DFT results

Formula & Space group & Theory & Remark & Energy of mixing from Sr5Bi2O2 and Ca5Bi2O2 in the P4/mmm structure [meV/atom] \\
\hline
Sr$_{2}$Ca$_{3}$Bi$_{2}$O$_{2}$ & P-4m2, #115 & r2SCAN50 & doubtful: it includes the strain energy of another functional's geometry & 10.51 \\